Computed values

PBEsol gives Cr2RhN (space group R3m, #160) a ΔH_f of -0.39 eV per atom. HSE06 predicts that AgAu3Al4S2Te6 (space group P1, #1) (remark: doubtful: it includes the strain energy of another functional's geometry) has a ΔH_f of -0.48 eV per atom. BLYP gives BaAgF6 (space group R-3m, #166) a ΔH_f of -2.20 eV per atom. MACE-MPA-0 (machine-learned potential) gives KRuO4 (space group I4_1/a, #88) a ΔH_f of -1.30 eV per atom. HSE06 gives MgTa4Rh5 (space group P4/mmm) (remark: doubtful: it includes the strain energy of another functional's geometry) a ΔH_f of -0.62 eV per atom. PBEsol gives TaPtAl (space group F-43m, #216) a ΔH_f of -0.65 eV per atom. PBEsol gives Zn3CdHg4Te8 (space group Cm, #8) a ΔH_f of -0.23 eV per atom. PET-OMat-S (machine-learned potential) gives Nb2AuC (space group R3m, #160) a ΔH_f of -0.41 eV per atom. HSE06 predicts that La2Zn3Al6 (space group P-62m, #189) (remark: doubtful: it includes the strain energy of another functional's geometry) has a ΔH_f of -0.42 eV per atom. r2SCAN predicts that Tl2HgSnTe4 (space group I-42m, #121) has a ΔH_f of -0.30 eV per atom. r2SCAN gives Sc4ZrAg (space group P4/mmm, #123) a ΔH_f of -0.06 eV per atom. r2SCAN gives Ti6Ga2O (space group Fm-3m) a ΔH_f of -0.96 eV per atom. PET-MAD-S 1.6 (machine-learned potential) gives La5In3 (space group I4/mcm, #140) a ΔH_f of -0.55 eV per atom. PET-OMat-S (machine-learned potential) predicts that Ni5Pt3Si4 (space group I-42m, #121) has a ΔH_f of -0.54 eV per atom. r2SCAN gives SrCa3Ag8 (space group C2, #5) a ΔH_f of -0.28 eV per atom. AM05 gives Zr2VCo3 (space group R-3m, #166) a ΔH_f of -0.38 eV per atom. r2SCAN gives Cu2HgGeTe2S2 (space group Pmn21) a ΔH_f of -0.23 eV per atom. r2SCAN+rVV10 predicts that ZrNiCu4 (space group F-43m) has a ΔH_f of -0.16 eV per atom. optB88-vdW predicts that Y2Rh2Zn (space group C2/c, #15) (remark: doubtful: it includes the strain energy of another functional's geometry) has a ΔH_f of -0.82 eV per atom. PET-OMat-S (machine-learned potential) predicts that FeRh5Ga4 (space group P4/mmm) has a ΔH_f of -0.55 eV per atom. HSE06 predicts that Mn2Fe2CoPd2Ni (space group Fmmm) (remark: doubtful: it includes the strain energy of another functional's geometry) has a ΔH_f of -0.23 eV per atom. LDA gives WReTe4 (space group P-1, #2) (remark: doubtful: it includes the strain energy of another functional's geometry) a ΔH_f of 0.03 eV per atom. PET-OMAD-S (machine-learned potential) predicts that Ru3PtZn (space group C2/c) has a ΔH_f of 0.04 eV per atom. PET-MAD-S 1.6 (machine-learned potential) gives RbKCl4 (space group P-1, #2) a ΔH_f of -1.54 eV per atom.